Calculated properties

| formula | symmetry | case | method | remark | result | experiment |
|---|---|---|---|---|---|---|
| Mn₂FePd₃ | Cmmm, No. 65 | - | LDA | doubtful | crystallographic density D_x 10.47 g cm⁻³; mean nearest-neighbour (NN) spacing 2.576 angstrom; a-axis length 3.709 angstrom; lattice constant b 11.30 angstrom; cell parameter along the c axis 3.671 angstrom; average nearest-neighbor distance at the 12-coordinate Pd site 2.628 angstrom | - |
| PdCoSi₂ | P2₁/m, No. 11 | - | PBE | - | crystallographic density D_x 6.888 g cm⁻³; mean nearest-neighbour (NN) spacing 2.328 angstrom; a-axis length 5.413 angstrom; lattice constant b 3.292 angstrom; cell parameter along the c axis 5.996 angstrom; conventional unit cell angle β 90.94 deg | - |
| TaNb2C3 | C2/m | C2/m order with 39% unlike pairs | r2SCAN | - | crystallographic density D_x 9.965 g cm⁻³; mean nearest-neighbour (NN) spacing 2.233 angstrom; a-axis length 11.98 angstrom; lattice constant b 3.107 angstrom; cell parameter along the c axis 7.591 angstrom; conventional unit cell angle β 108.1 deg | - |
| Ga3As2Sb | I-4m2 | - | PBEsol | - | crystallographic density D_x 5.363 g cm⁻³; mean nearest-neighbour (NN) spacing 2.508 angstrom; a-axis length 4.132 angstrom; average nearest-neighbor distance at the 4-coordinate Ga site 2.527 angstrom | - |
| Nb2V2WMo | C2/m | - | PBE | - | crystallographic density D_x 9.611 g cm⁻³; mean nearest-neighbour (NN) spacing 2.725 angstrom; a-axis length 8.906 angstrom; lattice constant b 5.153 angstrom; cell parameter along the c axis 5.208 angstrom; conventional unit cell angle β 124.9 deg | - |
| Pt3CoSiGe3 | Pm | - | PBEsol | - | crystallographic density D_x 12.38 g cm⁻³; mean nearest-neighbour (NN) spacing 2.404 angstrom; a-axis length 5.490 angstrom; lattice constant b 3.604 angstrom; cell parameter along the c axis 6.033 angstrom; conventional unit cell angle β 90.20 deg | - |
| B1 AlN | - | - | PBEsol | - | crystallographic density D_x 4.083 g cm⁻³; mean nearest-neighbour (NN) spacing 2.027 angstrom; a-axis length 4.055 angstrom; minimum nearest-neighbour distance for Al 2.027 angstrom | a = 4.04 Å (rocksalt); AlN (wurtzite, P63mc): density = 3.26 g/cm³ (300 K) |
| Bi₂YLuO₆ | P3m1, No. 156 | - | PBEsol | - | crystallographic density D_x 9.226 g cm⁻³; mean nearest-neighbour (NN) spacing 2.286 angstrom; a-axis length 3.695 angstrom; cell parameter along the c axis 11.84 angstrom; average nearest-neighbor distance at the 7-coordinate Bi site 2.459 angstrom | - |
| ordered Ta₀.₅Nb₀.₅C | P6̄m2, No. 187 | - | PBEsol | - | crystallographic density D_x 9.600 g cm⁻³; mean nearest-neighbour (NN) spacing 2.125 angstrom; a-axis length 3.680 angstrom; cell parameter along the c axis 4.394 angstrom; average nearest-neighbor distance at the 4-coordinate C site 2.143 angstrom | - |
| ZnFe₂Se₄ | Fd3̄m, No. 227 | - | PBE | not the ground state | crystallographic density D_x 6.103 g cm⁻³; mean nearest-neighbour (NN) spacing 2.429 angstrom; a-axis length 10.24 angstrom; average nearest-neighbor distance at the 6-coordinate Fe site 2.423 angstrom | - |
| TaRuO₄ | Cmmm, No. 65 | - | LDA | - | crystallographic density D_x 8.921 g cm⁻³; mean nearest-neighbour (NN) spacing 1.974 angstrom; a-axis length 6.413 angstrom; lattice constant b 6.517 angstrom; cell parameter along the c axis 3.082 angstrom; average nearest-neighbor distance at the 6-coordinate Ta site 1.980 angstrom | - |
| Li₂NbBiSe₆ | R3̄, No. 148 | - | PBEsol | - | crystallographic density D_x 5.898 g cm⁻³; mean nearest-neighbour (NN) spacing 2.596 angstrom; a-axis length 6.326 angstrom; cell parameter along the c axis 19.24 angstrom; average nearest-neighbor distance at the 3-coordinate Se site 2.643 angstrom | - |
| beta-CuCl | - | - | PBE+D3(BJ) | - | crystallographic density D_x 4.285 g cm⁻³; mean nearest-neighbour (NN) spacing 2.295 angstrom; a-axis length 3.753 angstrom; cell parameter along the c axis 6.289 angstrom; minimum nearest-neighbour distance for Cu 2.295 angstrom | a = 3.91, c = 6.42 Å (high-temperature form, above 412 C); CuCl (nantokite, F-43m): density = 4.14 g/cm³ (measured specific gravity) |
| PbV5Ge6 | P3m1 | - | PBE | doubtful: the cell's symmetry or starting geometry may have kept it from a lower structure | crystallographic density D_x 5.731 g cm⁻³; mean nearest-neighbour (NN) spacing 2.462 angstrom; a-axis length 4.278 angstrom; cell parameter along the c axis 16.41 angstrom; average nearest-neighbor distance at the 4-coordinate V site 2.461 angstrom | - |
| ordered Al₀.₇₅In₀.₂₅P | P4̄3m, No. 215 | uniaxial strain ∥ [001]: +0.5% | PBEsol | - | crystallographic density D_x 3.068 g cm⁻³; mean nearest-neighbour (NN) spacing 2.398 angstrom; distance from aluminum to the closest atom in its first coordination shell 2.381 angstrom; longest Al bond length in the first coordination shell 2.381 angstrom; mean transverse normal strain -0.173 % | - |
| ordered In₀.₅Ga₀.₅N | R3̄m, No. 166 | - | PBEsol | - | crystallographic density D_x 8.050 g cm⁻³; mean nearest-neighbour (NN) spacing 2.188 angstrom; a-axis length 3.136 angstrom; cell parameter along the c axis 15.44 angstrom; average nearest-neighbor distance at the 6-coordinate In site 2.295 angstrom | - |
| ordered MgS₀.₅Se₀.₅ | P3m1, No. 156 | - | PBEsol | - | crystallographic density D_x 2.731 g cm⁻³; mean nearest-neighbour (NN) spacing 2.485 angstrom; a-axis length 4.121 angstrom; cell parameter along the c axis 13.20 angstrom; average nearest-neighbor distance at the 4-coordinate Mg site 2.509 angstrom | - |
| La₃TiSc₂O₉ | Cmmm, No. 65 | - | r2SCAN | - | crystallographic density D_x 5.911 g cm⁻³; mean nearest-neighbour (NN) spacing 2.115 angstrom; a-axis length 5.725 angstrom; lattice constant b 17.19 angstrom; cell parameter along the c axis 3.987 angstrom; average nearest-neighbor distance at the 6-coordinate Sc site 2.048 angstrom | - |
| ordered WSnS₁.₅Se₂.₅ | Pm, No. 6 | - | PBE+D3(BJ) | - | crystallographic density D_x 6.974 g cm⁻³; mean nearest-neighbour (NN) spacing 2.504 angstrom; a-axis length 6.686 angstrom; lattice constant b 3.421 angstrom; cell parameter along the c axis 11.41 angstrom; conventional unit cell angle β 90.31 deg | - |
| ordered Na₀.₇₅Rb₀.₂₅F | Pm3̄m, No. 221 | - | PBE | - | crystallographic density D_x 2.860 g cm⁻³; mean nearest-neighbour (NN) spacing 2.557 angstrom; a-axis length 5.115 angstrom | - |
| Cd₃MnO₄ | Pm3̄m, No. 221 | uniaxial strain ∥ [001]: -1.5% | PBEsol | - | crystallographic density D_x 7.592 g cm⁻³; mean nearest-neighbour (NN) spacing 2.287 angstrom; distance from cadmium to the closest atom in its first coordination shell 2.287 angstrom; longest Cd bond length in the first coordination shell 2.335 angstrom; mean transverse normal strain 0.572 % | - |
| B2 LaAg | - | - | r2SCAN | - | crystallographic density D_x 7.381 g cm⁻³; mean nearest-neighbour (NN) spacing 3.304 angstrom; a-axis length 3.815 angstrom; average nearest-neighbor distance at the 8-coordinate Ag site 3.304 angstrom | a = 3.78 Å (CsCl type, 298 K) |
| t-HfO₂ | - | - | PBE | - | crystallographic density D_x 10.32 g cm⁻³; mean nearest-neighbour (NN) spacing 2.060 angstrom; a-axis length 3.592 angstrom; cell parameter along the c axis 5.250 angstrom; minimum nearest-neighbour distance for Hf 2.060 angstrom | HfO2 (tetragonal, P42/nmc): density = 10 g/cm³ |
| Pb₂Si₃C₃Sn₂ | R3m, No. 160 | - | PBEsol | - | crystallographic density D_x 7.069 g cm⁻³; mean nearest-neighbour (NN) spacing 2.271 angstrom; a-axis length 3.232 angstrom; cell parameter along the c axis 60.16 angstrom; first-shell ⟨d⟩ at the Pb site 3.116 angstrom | - |